{"compound": "stillwellite-type NdSiBO5", "space_group": "No. 144", "method": "BSE on r2SCAN", "B K-edge XLD [Mb]": 4.87}